{"compound": "hydroxylated wurtzite ZnO(0001), with 5.6 bridging OH per nm²", "system": "reaction O-H* + AlCl3 → O-AlCl2* + HCl (first ligand exchange), 1.08 nm² cell", "method": "r2SCAN+rVV10", "remark": "the polar slab has an unscreened field", "zero-point correction to the activation barrier (from an intermediate) [eV]": -0.14, "zero-point energy correction to the transition-state energy relative to the separated reactants [eV]": -0.04, "ΔZPE of reaction (separated reactants → separated products) [eV]": -0.05}
{"compound": "N dangling bond (backed by two Si) with added H near the interface of SiO2 on Si3N4", "system": "6.6 Å from interface 2 on the amorphous Si₃N₄ side", "method": "HSE06 hybrid DFT", "remark": "one site in one model; shallow levels aren't counted; a lower structure may be missing", "lowest-formation-energy charge state with the Fermi level at the valence band edge of amorphous Si₃N₄ [e]": 1, "stable defect charge for the Fermi level at the bottom of the conduction band of amorphous Si₃N₄ [e]": 0.00}
{"compound": "3C-CSi", "system": "copper at an interstitial site (Cuᵢ), net charge +1 per defect, number density 1 x 10^20/cm^3, scattering by free charge carriers excluded", "method": "HSE06 (partly with r2SCAN force constants) + T-matrix and Boltzmann transport", "remark": "the same calculation in r2SCAN missed its lab check on dopants that give free carriers; the defect's scattering is probably a little low", "average defect scattering rate of 2 THz phonons from the force-constant difference alone [ns⁻¹]": 0.087, "average defect scattering rate of 3 THz phonons from the force-constant difference alone [ns⁻¹]": 0.50, "average defect scattering rate of 4 THz phonons from the force-constant difference alone [ns⁻¹]": 1.9, "average defect scattering rate of 6 THz phonons from the force-constant difference alone [ns⁻¹]": 13, "average defect scattering rate of 8 THz phonons from the force-constant difference alone [ns⁻¹]": 56, "average defect scattering rate of 12 THz phonons from the force-constant difference alone [ns⁻¹]": 90}
{"compound": "Σ5 (310)[001] symmetric tilt CSL boundary in L1₂ Al₃Sc with Sc substituted by S", "system": "A = 1.06 nm² per solute", "method": "r2SCAN meta-GGA", "remark": "not checked against measurements", "solute-induced change in the work of separation per solute atom in the Rice-Wang model, lowest-energy site on either fracture surface (negative = embrittling) [eV]": -2.04, "work of separation with solute minus that without, per area (solute at the most stable site of either fracture surface) [J/m²]": -0.31, "fracture-surface segregation energy, lowest over the sites of both surfaces, relative to substitutional solute in bulk Al₃Sc (negative = attractive) [eV]": -3.78}
{"compound": "the product complex of the gas-phase ligand exchange GeH4 + AlCl3 → GeH3Cl + AlHCl2", "system": "singlet", "method": "PW6B95-D3(BJ)//ωB97X-D3(BJ)", "remark": "not checked against measurements", "H_rel (298 K, separated reactants as zero) [kJ mol⁻¹]": 21.5}
{"compound": "dissociative electron attachment to gas-phase Ge(SiH₃)₄ forming SiH₃⁻ and Ge(SiH₃)₃", "method": "ωB97M-V//ωB97X-D3(BJ)", "remark": "not checked against measurements", "thermochemical onset at 0 K [eV]": 1.54}
{"compound": "one Cr atom on substrate-free monolayer 1H-WS₂ with a W-centred vacancy complex that includes all six S neighbours, three from each face", "system": "adsorption configuration, supercell of 74 atoms excluding the adatom", "method": "HSE06+rVV10 on r2SCAN+rVV10 geometries", "highest occupied level relative to vacuum on the atom side [eV]": -5.90, "LUMO level, with the atom-side vacuum level as zero [eV]": -5.24}
{"compound": "the reaction SiCl3I* → SiCl2I* + Cl* on Si-terminated hexagonal MoSi2(10-11)", "method": "optB88-vdW//rev-vdW-DF2", "remark": "not checked against measurements; the surface itself rearranges", "Δ_rE for separately adsorbed species [eV]": -1.04}
{"compound": "InGaZnO4 (R3m) with Ge on 6.25% of the Zn sites (7.7×10²⁰ cm⁻³)", "system": "crystal with Ga and Zn in separate layers, periodic array of neutral dopants, at the undoped r2SCAN lattice, no spin-orbit coupling", "method": "TASK on r2SCAN geometries", "remark": "the same calculation in HSE06 missed its lab check", "c-axis optical effective mass of the undoped host at the same electron density in the rigid-band approximation [m₀]": 0.655, "optical effective mass normal to c of the undoped host at the same electron density in the rigid-band approximation [m₀]": 0.456}
{"compound": "OH-terminated amorphous InGaZnO₄ (6.9 OH/nm²)", "system": "reaction O-H* + O-ZrCl3* → (O)2ZrCl2* + HCl (later ligand exchange; following O-H* + ZrCl4 → O-ZrCl3* + HCl; the grafted Zr is bonded to one O and one OH of the surface), cell cross-section 1.16 nm² parallel to the surface", "method": "RPBE//r2SCAN+rVV10", "remark": "r2SCAN+rVV10 missed its lab check on barriers; a higher saddle may lie on the way; a lower path may exist; no saddle was found; one patch of a glass that a learned potential made", "forward reaction barrier, E_a,fwd [eV]": 0.98}
{"compound": "fluorinated (1̄11) facet of m-HfO₂ carrying 18.3 F per square nanometre", "system": "reaction Hf* + F* + H2(g) → HfH* + HF(g) at a top Hf atom (originally bonded to already come out onto the surface, 6.3 Å from its site, and has 6 F), with surface reconstruction, 1.31 nm² surface cell", "method": "r2SCAN+rVV10", "remark": "not checked against measurements; the surface has many rebuilt forms, and lower ones may exist; the surface is metastable, as it has a lower form", "ΔE_rxn for the ligand-uptake step [eV]": 2.26}
{"compound": "initially clean, siloxane-terminated α-quartz SiO₂(0001) surface after adsorption of 2.8 HBr molecules per nm²", "system": "simulation cell with a 1.44 nm² cross-section parallel to the surface", "method": "r2SCAN+rVV10", "remark": "a rebuilt layer, which a real surface needn't reach", "⟨q_Bader⟩ before modification, lifted surface Si bonded to 1 added Br [e]": 3.35, "mean Bader charge after the modification, lifted surface Si bonded to 1 Br of the added atoms [e]": 3.25, "mean d(Si–O) of intact back bonds before modification (lifted surface Si bearing 1 added Br) [Å]": 1.607, "mean bond length after surface treatment for the retained back bonds to oxygen of a lifted surface silicon atom binding 1 added Br [Å]": 1.613}
{"compound": "Ti(CH₃)₂(a) → Ti(CH₂)(CH₃)(a) + H(a) step on the C49-TiSi₂(021) slab terminated by Si (bulk cell with a < c < b)", "method": "rev-vdW-DF2", "remark": "this method puts whole depositions too far uphill; a bond is so stretched that an adsorbate may be little more than its pieces", "Δ_rE for separately adsorbed species [eV]": -0.24}
{"compound": "diamond cubic Si", "system": "pair made of a vacancy and hydrogen at an interstitial site (V(Si)–Hᵢ), charge 0, spin 1/2, about Cs symmetry, nucleus: Si with 4 Si at 2.35 to 2.36 Å, 3.81 Å from the atom with the most spin, mean of 2 alike", "method": "r2SCAN on HSE06 geometries", "integrated spin magnetization in the atom's Voronoi volume [electrons]": 0.038}
{"compound": "one oxygen atom introduced into the amorphous Ir₄₅Ta₅₅ structure", "system": "1 cell, minimum-energy site, neighbor distances d(Ta) = 2.05, 2.07, 2.08, 2.10 Å, excl. ZPE", "method": "RPBE on rescaled r2SCAN geometries", "remark": "not checked against measurements; a learned potential made the glass", "solution energy per atom at the energetically most favourable site, relative to spin-triplet O₂(g) [eV]": -2.77}
{"compound": "surface reaction Ta(NH₂)F₄(ads) + H(ads) → Ta(NH₂)F₃(ads) + HF(ads) on N-terminated ε-TaN(101̄1)", "method": "rev-vdW-DF2", "remark": "a reactant or product has no intact minimum", "TS Ta···F distance (bond cleavage) [Å]": 3.04, "d_TS(F-H), forming bond [Å]": 1.01, "imaginary frequency of the transition state (magnitude, rigid slab) [cm-1]": 47, "total net Bader charge of the adsorbed species in the TS geometry [e]": -0.32, "zero-point vibrational energy correction to the forward reaction barrier [eV]": 0.02}